{"compound": "InGa2B2As5", "space_group": "R3m", "system": "on the lattice of InGa2B2P5", "method": "r²SCAN", "N(E) within ~0.2 eV of EF [states/eV per atom]": 0.068}
{"compound": "AlCo4Nb", "space_group": "#216", "method": "GGA-PBEsol", "N(E) within ~0.2 eV of EF [states/eV per atom]": 1.232}
{"compound": "CoTi3", "space_group": "#71", "system": "[100], [001] shear strain component = +1.5%", "method": "HSE", "N(E) within ~0.2 eV of EF [states/eV per atom]": 0.775, "mean Fermi velocity ⟨vF⟩ [10⁵ m/s]": 3.348, "energy relative to the unstrained structure [meV/atom]": 0.780, "shear stress [GPa]": 1.107}
{"compound": "Ta2PtPd", "space_group": "Cmmm", "system": "+0.5% biaxial strain in the (001) plane", "method": "BEEF-vdW", "N(E) within ~0.2 eV of EF [states/eV per atom]": 0.702, "mean Fermi velocity ⟨vF⟩ [10⁵ m/s]": 5.088, "energy relative to the unstrained structure [meV/atom]": 1.039, "mean in-plane normal stress in the tension-positive convention [GPa]": 2.245}